| compound | space group | method | result | experiment |
|---|---|---|---|---|
| AgAsSeS | Pm | DFT (r2SCAN) | N(EF) 0.008 per eV per atom | - |
| MnP4O12 | Pbcn, No. 60 | r2SCAN+U | hole effective mass along the a axis 21 mₑ; effective mass of holes in the c direction 21 mₑ | - |
| Au2PtF6 | P2_1/c, No. 14 | r2SCAN+rVV10 | calculated min. direct gap (incl. SOC) 0.79 eV | - |
| CrNa3Cl6 | P-31c, No. 163 | r2SCAN+U | electric field gradient (EFG) Vzz at chromium nuclei -0.095 ×10²¹ V/m²; EFG asymmetry parameter η at the Cr site 0.00; Cr quadrupolar coupling constant CQ (absolute value) 0.343 MHz; max. NQR freq. (Cr) 0.171 MHz; electric field gradient (EFG) Vzz at chlorine nuclei 11.4 ×10²¹ V/m²; EFG asymmetry parameter η at the Cl site 0.16 | - |
| Ca2CrSbO6 | P21/m | hybrid DFT (HSE06) | calculated smallest direct band-gap energy Eg,dir 3.54 eV; calculated SOC-corrected band gap 3.42 eV | - |
| Ca4AcO10B3 | Cm, No. 8 | hybrid DFT (HSE06) | calculated band gap 5.81 eV | - |
| UCs2As2O9 | Pmmn, No. 59 | DFT (r2SCAN) | arsenic 4s occupation number per atom 0.5; centroid of the occupied As 4s PDOS (E_VBM = 0) -8.13 eV; arsenic 4p occupation number per atom 1.2; centroid of the occupied As 4p PDOS (E_VBM = 0) -4.32 eV; oxygen 2p occupation number per atom 4.8; centroid of the occupied O 2p PDOS (E_VBM = 0) -2.04 eV | - |
| ReCa2KN4 | Pmn2_1, No. 31 | r2SCAN shifted to the HSE06 gap | refractive index na at 589 nm 2.28; refractive index at 589 nm for light polarized along b 2.28; refractive index along the c axis at 589 nm 2.26 | - |
| AlFeSc | Imma, No. 74 | DFT (r2SCAN) | volume 16.2 Å³ per atom | - |
| BaGeRuO5 | C2/c, No. 15 | DFT (r2SCAN) | electric field gradient (EFG) Vzz at barium nuclei 14.0 ×10²¹ V/m²; EFG asymmetry parameter η at the Ba site 0.63; Ba quadrupolar coupling constant CQ (absolute value) 79.9 MHz; max. NQR freq. (Ba) 42.5 MHz; electric field gradient (EFG) Vzz at germanium nuclei 1.37 ×10²¹ V/m²; EFG asymmetry parameter η at the Ge site 0.06 | - |
| AlAgGe2O6 | C2/c, No. 15 | r2SCAN shifted to the HSE06 gap | long-wavelength refractive index 1.71; ion-clamped dielectric constant 2.93; n(589 nm) 1.74; birefringence in the long-wavelength limit 0.025; birefringence Δn at 589 nm 0.024; Vd 43 | - |
| UK2Cl6 | P-1, No. 2 | r2SCAN+U shifted to the HSE06 gap | n(589 nm) at 35° from the a axis 1.66; n(589 nm) at 34° from c 1.68; n (λ = 589 nm, E at 3° to b) 1.69 | - |
| Pd12WMg3 | P4/mmm, No. 123 | DFT (r2SCAN) | ħω_p (intraband, unscreened) 3.32 eV; lowest principal unscreened plasma frequency 2.49 eV; negative of the ratio of the real to the imaginary part of the permittivity at 633 nm 0.37; total solar absorptance of an opaque surface 35 %; light transmittance τv of a 10 nm layer 21 %; energy width ΔE of the hyperbolic window 0.00 eV | - |
| Pu3Ba4NaO12 | C2/m, No. 12 | DFT (r2SCAN) | effective mass of electrons along the ab-plane normal 16 mₑ; electron effective mass me* along the b direction 20 mₑ | - |
| As2Se3 | R-3m | r2SCAN+rVV10 | compression modulus 40 GPa | As2Se3 (amorphous): bulk modulus 14 GPa (adiabatic) |
| Ca2Mn3CuGe4 | P-4m2 | DFT (r2SCAN) | 3d-projected local density of states at the Fermi level per eV per calcium atom 0.15; 3d-projected local density of states at the Fermi level per eV per manganese atom 0.34; 3d-projected local density of states at the Fermi level per eV per copper atom 0.093; 4s-projected local density of states at the Fermi level per eV per germanium atom 0.018; 4p-projected local density of states at the Fermi level per eV per germanium atom 0.20 | - |